DFT results

At the transition-state theory on ωB97M-V//r²SCAN+rVV10 level, the reaction Ru(tmm)(CO)3 → Ru(tmm)(CO)2* + CO (Ru(tmm)(CO)3 = tricarbonyl(trimethylenemethane)ruthenium) at a full inhibitor layer of acetic acid (bound by AcOH + OH* → C2H3O2* + H2O; 4.5 per nm²), less one molecule per cell, on hydroxylated (-111) surface of monoclinic ZrO2, with 4.5 bridging OH groups per nm² (1.33 nm² cell, gas at 10 Pa) (remark: not checked against measurements; no saddle was found; the products lie above the transition state; with estimated vibrations) shows a log10(r_net / s⁻¹) per site at 150 °C, competing reactions neglected of -8.9, a log10(r_net / s⁻¹) per site at 250 °C, competing reactions neglected of -7.1 and a log10(r_net / s⁻¹) per site at 350 °C, competing reactions neglected of -5.9. At the DFT-LDA level, In-doped wurtzite Al0.83Sc0.17N with In on 4.17% of cation sites (stress-free, one quasi-random Al38Sc8In2N48 cell, uniform polarization reversal through the layered hexagonal structure) (remark: the same calculation in r2SCAN+rVV10 missed its lab check; real films switch at far lower fields) shows an intrinsic coercive field for forward switching, from the steepest slope of the energy path of 19.5 MV/cm and an intrinsic coercive field for backward switching, from the steepest slope of the energy path of 19.5 MV/cm. According to r²SCAN+rVV10, initially bare Al(111), after adsorbing 7.3 F per nm² (0.83 nm² cell) (remark: a rebuilt layer, which a real surface needn't reach) has a mean atoms-in-molecules (AIM) charge on added F attached to 2 Al and sitting more than 0.6 Å below the highest of them of -0.96 e and an average d(F–Al) (added F bound to 2 Al, one or more of which sit over 0.6 Å above it) of 1.863 angstrom. At the transition-state theory on HSE06-D3(BJ)//r²SCAN+rVV10 with a ωB97M-V cluster correction level, the reaction O-H* + GeCl4 → O-GeCl3* + HCl (first ligand exchange) on (101) surface of α-cristobalite SiO2 with 4.9 Q³ silanols per nm² (1.63 nm² cell) (remark: r2SCAN+rVV10 missed its lab check on barriers; a higher saddle may lie on the way) shows a lg(r/s⁻¹) per vacant site for reaction from the gas phase at 100 °C and 1 Torr of -4.5, a lg(r/s⁻¹) per vacant site for reaction from the gas phase at 200 °C and 1 Torr of -3.4, a lg(r/s⁻¹) per vacant site for reaction from the gas phase at 300 °C and 1 Torr of -2.7, a lg(r/s⁻¹) per vacant site for reaction from the gas phase at 400 °C and 1 Torr of -2.2, a base-10 logarithm of the forward reaction rate constant (s⁻¹) from the adsorbed complex at 100 °C of 0.6 and a base-10 logarithm of the forward reaction rate constant (s⁻¹) from the adsorbed complex at 200 °C of 2.9. At the r2SCAN meta-GGA level, a nearest-neighbor H_i–O_i pair in monoclinic hafnium oxide [P21/c] (in its lowest form at each charge) (remark: the pair may not be bound; the supercell may bias an open shell's anisotropy; not checked against measurements) shows a lowest principal elastic dipole moment at charge +2 and EF = Ev (positive sign: defect expands the lattice) of 0.8 eV, an intermediate principal value of the elastic dipole tensor (positive = expansive) for charge state +2, Fermi level at the VBM of 13.9 eV and a largest elastic dipole eigenvalue at charge +2, Fermi energy at the valence-band maximum (positive if the lattice expands) of 19.3 eV. At the rev-vdW-DF2//r²SCAN+rVV10 level, AlMe2Cl adsorbed on a free monolayer of h-BN (coverage 0.74 per nm², intact) (remark: not checked against measurements; counts from the monomer, though the vapour can be largely dimers) shows an E_ads (negative for stable adsorption) of -0.52 eV. According to optB88-vdW//rev-vdW-DF2, Rh2Al5 [P63/mmc] has a formation energy from the elements of -0.7 eV per atom. At the r²SCAN-D4//PBE0-D3(BJ) level, the gas-phase reaction CH3CH2C(O)CHCHCCH → CH2C(O)CHCHCCH + CH3 (remark: not checked against measurements) shows a reaction enthalpy at 298 K of 314.6 kJ/mol. At the r2SCAN meta-GGA level, an O atom (of a hydroxyl; neighbours In at 2.15 Å (which has 5 O), In at 2.17 Å (6 O), In at 2.35 Å (5 O); H at 0.986 Å; 0.99 Å from the defect) at interstitial H (charge -1; as a hydroxyl; nearest metals In at 2.4 Å, In at 2.5 Å, In at 2.6 Å, In at 2.7 Å and In at 2.9 Å) in amorphous InGaZnO_x (In/Ga/Zn molar ratio 10/1/1) (remark: not checked against measurements; a learned potential made the glass; the structure isn't a minimum in HSE06; it may ionize in a larger cell; metals trap two of the electrons, and in HSE06 such forms are almost never as stable as charge +1; includes a lasting rearrangement of the glass; without the cell's charged background, about 0.2 eV higher per unit of positive charge; with the core hole its sign may differ) shows an initial-state O 1s core-level binding energy shift relative to the O average in the defect-free film of 1.20 eV and a change in the atom's initial-state O 1s binding energy on introducing the defect of 1.07 eV. According to rev-vdW-DF2, hexafluoroacetylacetone (enol) adsorbed on bare W(110) (coverage 0.88 per nm², intact) has a shortest adsorbate–surface O–W distance of 2.01 angstrom. According to rev-vdW-DF2, *AlH2Cl → *AlHCl + *H on the Al/Ni-terminated NiAl(110) facet has an Al-H bond length in the transition state (breaking bond) of 2.25 angstrom, a transition-state imaginary-mode wavenumber with immobile slab atoms, sign dropped of 292 cm⁻¹ and a net atomic Bader charges summed over the adsorbate in the transition state of 0.20 e. At the HISS level, a nearest-neighbor v_O–v_O pair in monoclinic gallium oxide (on the O site with 3 Ga neighbours at a mean 1.91 Å and the O site with 3 Ga neighbours at a mean 1.87 Å, net spin 1 μB at charge +1 and 0 μB at charge 0, in a metastable form at charge 0) (remark: one charge is never the lowest (negative U); one vibration describes it poorly; such barriers missed their lab check, and real ones can be far lower) shows a classical barrier for electron capture at charge state +1 (configuration-coordinate diagram) of 0.00 eV and an Eb (Marcus), electron capture, q = +1 of 0.00 eV. At the LC-ωPBE-D3(BJ)/SMD//B3LYP-D4 level, Si(CH3)(OH)2–OSi(OH)3 + H3PO4 (aqueous Si–O cleavage, low-k organosilicate cluster model) (3 further explicit waters, etchant at 1 mol/L, an alternative to the lowest path found, direct path with no adduct) (remark: this method missed its lab check) shows a Gibbs free energy of activation ΔG‡ at 25 °C for the greatest climb from the reactants or any previously reached minimum of 86.0 kJ/mol. According to HSE06 hybrid DFT, a nearest-neighbor P_Si–H_i pair in β-silicon nitride (charge +1, spin 1/2, about C1 symmetry, nucleus: N with 3 Si at 1.73 to 1.74 Å, 2.41 Å from the atom with the most spin) (remark: this charge is never the stable one) has a ¹⁴N HFC principal value Aii (lowest in magnitude) of 2.29 MHz, an intermediate-magnitude principal value of the ¹⁴N hyperfine tensor of 2.31 MHz, a principal ¹⁴N hyperfine coupling constant of largest magnitude of 10.7 MHz and a core contribution to A_iso(¹⁴N) of -2.53 MHz. According to r²SCAN + spin-orbit coupling + Boltzmann transport with a constant mean free path, Os3Sn7 [Im-3m] (r2SCAN structure) (remark: not checked against measurements) has a transverse orbital magnetoresistance Δρ/ρ at Bλ = 100 T nm (averaged over three axes) of 4.9 %, a transverse orbital magnetoresistance Δρ/ρ at Bλ = 1000 T nm (averaged over three axes) of 150 %, an orbital magnetoresistance with field parallel to current (average of three axes, B times mean free path = 100 T nm) of 2.4 % and an orbital magnetoresistance with field parallel to current (average of three axes, B times mean free path = 1000 T nm) of 39 %. According to rev-vdW-DF2, the Si-terminated C49-TiSi2(021) slab (cell edges a < c < b) with adsorbed SiH3N(CH3)2 (remark: the surface itself rearranges) has a longest Si-H bond length in the adsorbate of 1.67 angstrom.